Calculated properties

Compound	Space group	Method	Remark	Highest long-lived on-site d-electron moment in the paramagnetic (PM) phase [μ_B]	Largest instantaneous d-shell moment m$_{inst}$ [μ_B]	Effective mass enhancement
rhombohedral Y$_2$Co$_3$Rh	R-3m, #166	PBEsol+DMFT	not the ground state	0.399	1.511	1.683